{"formula": "BiCl6Cs2In", "sg": "Fm-3m", "xc": "hybrid DFT (HSE06)", "lowest zone-centre optic mode frequency (negative when imaginary) [cm^-1]": -40.57}
{"formula": "GeInSbTe4", "sg": "R3m", "xc": "DFT-LDA", "mean atomic volume [A^3/atom]": 28.5}
{"formula": "BaMgS2", "sg": "Cmcm", "xc": "DFT (PBEsol)", "lowest zone-centre optic mode frequency (negative when imaginary) [cm^-1]": -48.54, "mean clamped-ion dielectric constant": 4.957, "long-wavelength refractive index n∞ averaged over polarisation directions": 2.226}
{"formula": "Ag2Al2O3S", "sg": "Pc", "xc": "DFT-LDA", "me* [m₀]": 0.27}
{"formula": "HfMo2Zr", "sg": "Fm-3m", "xc": "DFT (r2SCAN)", "mean carrier speed at the Fermi energy [10⁵ m/s]": 4.430, "free-carrier plasma energy averaged over all directions [eV]": 8.225, "directionally averaged resistivity–mean free path product [10⁻¹⁶ Ω m²]": 4.051}
{"formula": "CSi5Ti8", "sg": "I-4", "xc": "DFT (PBEsol)", "calculated band gap Eg [eV]": 0.00}
{"formula": "LuScSe2", "sg": "P4/mmm", "xc": "DFT (r2SCAN)", "formation energy [eV atom⁻¹]": -1.80}
{"formula": "B4ScTi", "sg": "P6/mmm", "case": "2 + 2 superlattice", "xc": "RPA@r2SCAN", "formation energy [eV atom⁻¹]": -0.95}
{"formula": "AsBiCa4Mg2Sb2", "sg": "Pm", "xc": "DFT (PBEsol)", "remark": "without LO-TO splitting", "highest phonon wavenumber at q = 0 (without LO–TO splitting) [cm^-1]": 293}
{"formula": "CuGdGe2Mn", "sg": "I-4m2", "xc": "PBEsol+U", "calculated band gap Eg [eV]": 0.00}
{"formula": "BHf5N4", "sg": "I4/m", "xc": "DFT (PBEsol)", "elastic constant C33 [GPa]": 578.3, "elastic constant C44 [GPa]": 157.6, "Hill-averaged Poisson ratio": 0.215, "longitudinal sound velocity vl (polycrystalline) [km s⁻¹]": 6.100, "transverse sound velocity vt of the polycrystalline aggregate [km s⁻¹]": 3.675, "θD from the mean sound velocity [K]": 531.1}
{"formula": "SnBr2", "sg": "C2/m", "xc": "r2SCAN+rVV10", "ρ [g/cc]": 4.941, "mean nearest-neighbour (NN) spacing [Å]": 2.887, "unit-cell parameter a [Å]": 13.15, "b-axis length [Å]": 4.261, "lattice constant c [Å]": 10.03, "conventional unit cell angle β [deg]": 91.86, "experiment": "SnBr2 (Pnma): density = 4.923 g/cm³"}
{"formula": "1T-Se2Ta", "case": "+1% uniaxial strain along [1-100]", "xc": "rVV10", "calculated band gap Eg [eV]": 0.00, "experiment": "unstrained Se2Ta (2H, P63/mmc): band gap = 0 eV (a metal, no gap)"}
{"formula": "AuBaGaGe2", "sg": "I-4m2", "xc": "PET-MAD-S 1.6 (machine-learned potential)", "lowest zone-centre optic mode frequency (negative when imaginary) [cm^-1]": 14.15}
{"formula": "AgBrCl3Ga", "sg": "P1", "case": "+2% uniaxial strain along [100]", "xc": "PET-OMAD-S (machine-learned potential)", "remark": "without LO-TO splitting", "highest phonon wavenumber at q = 0 (without LO–TO splitting) [cm^-1]": 350}
{"formula": "Sc2VPd3", "sg": "P2/m", "xc": "DFT (PBEsol)", "total magnetic moment per atom [μB per atom]": 0.48}